{"compound": "tungsten(VI) sulfide", "space_group": "Pm-3m", "system": "ε_biax = +2.4% in the (111) plane", "method": "PET-OMAD-S (machine-learned potential)", "remark": "without LO-TO splitting", "highest zone-center phonon [cm⁻¹]": 385}
{"compound": "CuIn2SnO6", "space_group": "P-6m2", "system": "ε_biax = +0.5% in the (0001) plane", "method": "r2SCAN", "lattice constant a [Å]": 3.555, "lattice constant c [Å]": 11.52, "density [g/cm³]": 6.687, "mean distance to the nearest neighbour [Å]": 2.014, "shortest distance from O to its first shell of neighbours [Å]": 1.920, "longest distance from O to its first shell of neighbours [Å]": 2.052}
{"compound": "rocksalt caesium bromide", "space_group": "Fm-3m", "method": "PET-MAD-S 1.6 (machine-learned potential)", "volume [Å³ per atom]": 48.9}
{"compound": "ordered In0.4Ga0.2Al0.4Sb", "space_group": "Cm", "system": "ε_biax = -1.5% in the (001) plane", "method": "r2SCAN", "electron effective mass [electron masses]": 0.06}
{"compound": "ordered PdSe1.5S0.5", "space_group": "P2_1", "system": "ε_biax = +1.5% in the (001) plane", "method": "optB88-vdW", "density of states within about 0.4 eV of the Fermi level [states/eV per atom]": 0.360}
{"compound": "LuNi5", "space_group": "P6/mmm", "system": "+1% uniaxial strain along [1-100]", "method": "PBE", "mean transverse strain [%]": -0.273}
{"compound": "TiO2(B)", "space_group": "C2/m", "experimental value": "TiO2 (anatase, I41/amd): smallest direct gap = 3.5 eV", "method": "PBEsol+U", "computed smallest direct gap [eV]": 3.220}
{"compound": "InBN2", "space_group": "P-6m2", "method": "optB86b-vdW", "density of states within about 0.2 eV of the Fermi level [states/eV per atom]": 0.118}